Simulation summary

At the HSE06 level, Cu1 Na1 Se1 (#129) shows a calculated minimum direct energy gap of 1.267 eV.